According to HSE06-D3(BJ)//r²SCAN+rVV10, a neutral Be atom on In's site in unpassivated clean InAs(110) surface (1.57 nm² supercell) (remark: r2SCAN+rVV10 missed its lab check; its electronic state is in doubt; may include the trapping of the dopant's carrier) has an E_seg(6→surface), negative = favourable of -0.10 eV, a total-energy difference E_2nd layer − E_6th layer of -0.19 eV, an energy change on moving the atom from the sixth layer to the third layer of -0.03 eV and a segregation energy from layer 6 to layer 4, negative if favorable of -0.03 eV.